First-principles data

Calculations on MoSi2-type TaNi2(001)/triclinic In4Sn3O12(01-1) with r2SCAN+rVV10 yield a shortest nearest-neighbor distance across the interface of 1.87 angstrom and an interfacial dipole of 0.168 eV.
With r2SCAN+rVV10, we obtain for monoclinic TaTe2(20-1)/wurtzite-derived Zn2PN3(100), fit 2 a shortest nearest-neighbor distance across the interface of 2.86 angstrom and an interfacial dipole of -0.160 eV.
With r2SCAN+rVV10, we obtain for tetragonal Pd4S(001)/trigonal Ge2Sb2Te5(0001) a shortest nearest-neighbor distance across the interface of 2.58 angstrom and an interfacial dipole of 0.329 eV.
With r2SCAN+rVV10, we obtain for trigonal MgCl2(0001)/orthorhombic SrSi6N8(110), fit 2 a shortest nearest-neighbor distance across the interface of 3.01 angstrom.